First-principles data

formula, space group, case, functional, remark, result
amorphous HfO2 with 6.7 OH per nm², -, "Al atom (bonded to 2 C and Cl, and to O of the surface) of intact adsorbed AlMe2Cl, coverage 0.84 per nm²", PBEsol ΔSCF on r2SCAN+rVV10 geometries, "its lab check passed, but had no case like this; one small patch, and a learned potential made the glass; its calibration, in a metal, may not carry over", "core-level Al 2p3/2 binding energy (from the vacuum level of the adsorbate-free surface, calibrated to one measured line) 77.34 eV"
gas-phase dissociative ionization e⁻ + Ta(NtBu)(NH2)2 → Ta(NH2)2⁺ + NtBu + 2 e⁻, -, -, B2GP-PLYP-D3(BJ)//ωB97X-D3(BJ), not checked against measurements; a ground state's spin is unsure, thermochemical threshold energy at 0 K 12.66 eV
formation of the weakly bound complex GaH3⁺ plus free H2O and 2 outgoing electrons by electron impact on gas-phase GaH3(OH2), -, -, B2GP-PLYP-D3(BJ)//ωB97X-D3(BJ), not checked against measurements, thermochemical threshold energy at 0 K 10.59 eV
gas-phase dissociative ionization e⁻ + Mo(CO)2(PMe3) → Mo(CO)2⁺ + PMe3 + 2 e⁻, -, -, r2SCAN-D4//ωB97X-D3(BJ), not checked against measurements, thermochemical threshold energy at 0 K 9.82 eV
Ag in place of one Ru atom 2.2 Å below the Ru/Si-terminated CsCl-type RuSi(110) surface, -, -, BEEF-vdW on rescaled rev-vdW-DF2 geometries, "the same calculation in rev-vdW-DF2 missed its lab check on pure metals; reference state: run without spin, though it may be magnetic", "segregation energy (from the like site 4.2 Å deep, negative if this site is favored) -0.63 eV"
LuOs2Si2, I4/mmm, -, r2SCAN meta-GGA, not checked against measurements, "product ρλ of resistivity and mean free path (constant mean free path, along a) 13.4 ×10⁻¹⁶ Ω m²; product ρλ of resistivity and mean free path (constant mean free path, along c) 9.64 ×10⁻¹⁶ Ω m²; product ρλ of resistivity and mean free path (constant mean free path, averaged over directions) 11.8 ×10⁻¹⁶ Ω m²"
single interstitial Pd atom in a-Ru50Ta50, -, "relaxed from the largest voids, site-averaged", PBEsol on r2SCAN geometries, not checked against measurements; a learned potential made the glass; other atoms move most in some hops, solution energy at the easiest hop's saddle (against bulk Pd) 1.09 eV
SiC, P63mc, "Ge on C's site at the single Shockley stacking fault (4,2) on (0001), 6H polytype, Zhdanov numbers counted towards the Si face, charge 0", r2SCAN meta-GGA, not checked against measurements, "segregation energy (on the site nearest the fault plane, negative if bound) 0.005 eV; segregation energy (on the lowest site near the fault, negative if bound) 0.004 eV"
"silanol-terminated SiO2 (α-cristobalite, (101) face) with 4.9 single ≡Si–OH sites per nm²", -, "C atom (in C4H12NO3Si; bonded to 3 H and Si) of the adsorbed product of the step O-SiMe2(NMe2)* + O3 → O-SiMe(NMe2)(CH2-OOOH)* (earlier: SiMe2(NMe2)2 binds at O-H and loses NMe2 as HNMe2), adsorbate coverage of 0.61 per nm²", PBEsol ΔSCF on r2SCAN+rVV10 geometries, "its lab check passed, but had no case like this; the product may have lower forms", "core-level C 1s binding energy (from the vacuum level of the adsorbate-free surface, calibrated to one measured line) 290.15 eV"
gas-phase dissociation TaF4(SMe) → TaF3(SMe) + F, -, -, r2SCAN-D4//ωB97X-D3(BJ), not checked against measurements, bond dissociation energy at 0 K 6.04 eV
"Sn(NMe2)4 adsorbed on Si0.5Ge0.5(100), with OH on each dimer's Si and H on its Ge, on alternate sides of the row", -, associative (non-dissociative) adsorption at 0.82 nm⁻², r2SCAN+rVV10, "one random arrangement of the alloy; at best metastable, as a reacted form is lower in r2SCAN+rVV10", net Bader charge on the adsorbate 0.11 e; vacuum level shift on adsorption -0.57 eV
"Si(100)-(2×1), with one Cl on each dimer atom", -, "one impact of a neutral 15 eV Ar atom, incident along the normal, aimed at a point 0.1 Å from the middle of the widest gap between the top atoms, on a line that passes 1.90 Å from Si 1.2 Å below the top and 0.15 Å from Si 2.5 Å below the top, slab at 0 K, depths below the host's highest atom, negative above it", r2SCAN molecular dynamics, "the total energy wasn't well conserved; one trajectory, not a mean", kinetic energy of the slab (at 533.4 fs) 2.73 eV; kinetic energy of the slab (at 575.4 fs) 2.05 eV
conversion of Br2 and S(GeH3)(GeH2OH) to SBr(GeH3) and GeH2Br(OH) in an aqueous medium, -, "1 mol dm⁻³ in pure water, undissociated forms, no explicit solvent", r2SCAN-D4/SMD//B3LYP-D4, checked against only a few measurements, Gibbs energy of reaction at 25 °C -74.1 kJ/mol
"HNMe2 adsorbed on fluorinated rutile TiO2(110), with 5.2 terminal F and 5.2 bridging F per nm²", -, associative (non-dissociative) adsorption at 0.87 nm⁻², RPBE-D3//r2SCAN+rVV10, "not checked against measurements; depends on the slab's thickness; the surface is metastable, as it has a lower form", adsorption energy (negative if bound) -0.67 eV
O interstitial in a stack of monoclinic HfO2(010) between two TiN(001) electrodes with 3.7 more O per nm², -, "N = 9.4×10¹³ cm⁻², 2.0 Å from the electrode's outermost plane at interface 2", r2SCAN meta-GGA, one site in one model; not checked against measurements, formation energy at the electrode's Fermi level (against O2 molecules) -2.36 eV
silicon on hafnium's site in a stack of monoclinic HfO2(001) sandwiched between Ti3AlC(001) electrodes, -, "2.9 Å from the electrode's outermost atomic layer at interface 1, bonded to 6 O, 7.5×10¹³ cm⁻²", LAK, one site in one model, number of Bader electrons that the electrode gains from the defect 0.09; Bader charge of the Si atom 3.34 e
La(iPrCp)3 adsorbed on bare Cu(111), -, "coverage 0.67 per nm², intact", vdW-DF2, the same calculation in r2SCAN+rVV10 missed its lab check, adsorption energy (negative if bound) -1.05 eV
"interstitial K atom in amorphous hydrogenated silicon nitride, a-SiN:H, containing 20 at.% H", -, "charge: 0, configurational average over supercells", PBEsol on r2SCAN geometries, not checked against measurements; the glass is a bond-switching model; charge or spin leaves the guest in some cells; a lower path may be missing; the guest binds to a flaw of the glass in some cells, barrier to migrate 10 Å from its lowest site 2.06 eV
"monoclinic (P21/c) ZrO2 with Y on 6.25% of the cation sites, compensating vacancies on 1.56% of the O sites and uncompensated vacancies on 3.12% of the O sites", -, "stress-free, one quasi-random Zr30Y2O61 cell", r2SCAN+rVV10, -, effective coordination number of Y 6.8; mean bond length of Y 2.269 Å; effective coordination number of Zr 6.3; mean bond length of Zr 2.135 Å; effective coordination number of O 3.4; mean bond length of O 2.142 Å
diamond-cubic Ge, -, "vacancy-vacancy pair (VGe–VGe), at the measured lattice, charge -3, spin 1/2, about C1 symmetry, nucleus: Ge with 3 Ge at 2.50 to 2.52 Å, 5.36 Å from the atom with the most spin", PBEsol on HSE06 geometries, probably depends on the cell's size; sensitive to the k-mesh, net spin on the atom (in its Voronoi cell) 0.031 electrons
sapphire (Al2O3), -, "Ru atom occupying an Al lattice site (RuAl), net magnetization 1 μB (q = -4), 0 μB (q = -5)", r2SCAN meta-GGA, one charge is never the lowest (negative U); an unsure charge correction; such values missed their lab check, "relaxation energy (charge -4, from the geometry of charge -5) 1.29 eV; Huang Rhys factor (charge -4, from the geometry of charge -5) 23; effective phonon energy (charge -4, along the -4/-5 configuration coordinate) 47 meV; relaxation energy (charge -5, from the geometry of charge -4) 1.29 eV; Huang Rhys factor (charge -5, from the geometry of charge -4) 23; effective phonon energy (charge -5, along the -4/-5 configuration coordinate) 48 meV"
clean ruthenium (0001) surface, -, "tricarbonyl(trimethylenemethane)ruthenium adsorbed on a full inhibitor layer of trimethoxy(propyl)silane (bound by Si(nPr)(OMe)3 → SiC6H15O3* + ½ H2; 1.9 per nm²), less one molecule per cell,, 1.57 nm² of surface per supercell", r2SCAN+rVV10, not checked against measurements, molecular adsorption energy (negative if bound) -1.09 eV
gas-phase reaction InMe2(OSiH3) → InMe(OSiH3) + Me, -, -, a collision-limit estimate on r2SCAN-D4//PBE0-D3(BJ), not checked against measurements, log10 of an upper bound on the high-pressure rate constant in s⁻¹ (200 °C) -7.7; log10 of an upper bound on the high-pressure rate constant in s⁻¹ (300 °C) -3.2; log10 of an upper bound on the high-pressure rate constant in s⁻¹ (400 °C) -0.1
reaction Ge2H4(g) → GeH2GeH(g) + H(g), -, parent molecule: digermene, CCSD(T)//ωB97X-D3(BJ), not checked against measurements, bond dissociation energy at 0 K 2.99 eV
"Cu2O(100) model of the Cu native oxide, with 5.6 bridging OH sites per nm²", -, "reaction C4H12NSi* + H2O → C4H13NOSi + H* at a full inhibitor layer of bis(dimethylamino)dimethylsilane (bound by SiMe2(NMe2)2 + H* → SiC4H12N* + C2H7N; 1.4 per nm²), 10 Pa gas pressure, 1.43 nm² cell", transition-state theory on r2SCAN+rVV10, this method missed its lab check on layers' densities and losses; with estimated vibrations, "log10 of the net rate per site in s⁻¹, ignoring competing reactions (150 °C) -12.6; log10 of the net rate per site in s⁻¹, ignoring competing reactions (250 °C) -10.2; log10 of the net rate per site in s⁻¹, ignoring competing reactions (350 °C) -8.5; log10 of the net rate per site in s⁻¹, ignoring competing reactions (450 °C) -7.3"
bixbyite In2O3, Ia-3, "Sc on In's site, charge +1, spin 1/2, on the In site with 6 O at a mean 2.19 Å, about C1 symmetry, nucleus: In with 6 O at 2.13 to 2.30 Å, 4.87 Å from the atom with the most spin", r2SCAN on HSE06 geometries, the isotropic part lacks core polarization, isotropic ¹¹⁵In hyperfine coupling a -80.3 MHz; axial ¹¹⁵In hyperfine coupling b (A∥ = a + 2b) 1.65 MHz
ZrO2 (polar orthorhombic Pca2₁) doped with Mg on 3.12% of the cation sublattice and charge-balanced by vacancies on 1.56% of O sites, -, "(111) layer biaxially strained by +1%, one Zr31MgO63 quasirandom cell, no configurational averaging", r2SCAN+rVV10, not checked against measurements, lattice constant a 5.288 Å; lattice constant b 5.083 Å; lattice constant c 5.106 Å
intermetallic ScCu2, #139, after r2SCAN structural relaxation, DFT (PBEsol), -, mean Fermi velocity 5.87 ×10⁵ m/s
manganese–osmium neutral-atom pair in isolation, -, "most stable electronic state found, E = 0 for the dissociated atoms", scalar-relativistic MP2, "not checked against measurements; lacks spin-orbit coupling, which matters here; less sure, as one determinant describes the pair poorly", interaction energy (1.6 Å apart) 5.105 eV
gas-phase dissociation ZrEtCl2⁻ (rearranged) → ZrCl2 + C2H5⁻, -, -, ωB97M-V//ωB97X-D3(BJ), not checked against measurements; a ground state's spin is unsure, dissociation energy at 0 K 4.25 eV
a-In–Ga–Zn–O with cation ratio In:Ga:Zn = 1:1:2, -, "O atom (bonded to 2 In and 1 Ga; 3.25 Å from the defect) at an O vacancy holding one H (charge +1; as H on metal; the missing O was bonded to 1 In, 1 Ga and 2 Zn; nearest metals In at 2.0 Å, Zn at 2.3 Å, Zn at 2.4 Å, Ga at 2.7 Å and Zn at 3.5 Å)", r2SCAN meta-GGA, such values missed their lab check; a learned potential made the glass; includes a lasting rearrangement of the glass, quadrupole coupling C_Q of ¹⁷O -3.93 MHz; field-gradient asymmetry η 0.80
C on Si's site near the interface of SiO2 on the polar faces of 4H-SiC, -, "3.8 Å into the 4H-SiC from interface 2, the C face, (000-1), of 4H-SiC against SiO2, at a site bonded to 4 C", r2SCAN meta-GGA, one site in one model; one charge is only metastable; its depth differs with its charge; the same calculation in HSE06 missed its lab check, transition level above valence band of 4H-SiC (+1/0) -0.47 eV